Calculated properties

formula & symmetry & case & functional & result \\
\hline
orthorhombic ordered Ta₀.₅Nb₀.₅P & Pmm2, orthorhombic & +0.5% uniaxial strain along [100] & DFT-PBEsol & largest P–ligand distance in the first coordination shell 2.523 Å; average strain perpendicular to the loading direction -0.132 % \\
orthorhombic ordered Ga₀.₂Al₀.₈P₀.₆As₀.₄ & Imm2, orthorhombic & +1% biaxial strain in the (001) plane & DFT-PBE & largest P–ligand distance in the first coordination shell 2.413 Å; out-of-plane strain ε⊥ for the (001) orientation -0.948 % \\
monoclinic AlIn₅PSb₅ & Cm, monoclinic & +1% uniaxial strain along [100] & DFT (LDA) & largest P–ligand distance in the first coordination shell 2.623 Å; average strain perpendicular to the loading direction -0.340 % \\
orthorhombic Sr₃P₄ & Fdd2, orthorhombic & +1.5% uniaxial strain along [001] & DFT-PBEsol & largest P–ligand distance in the first coordination shell 2.300 Å; average strain perpendicular to the loading direction -0.357 % \\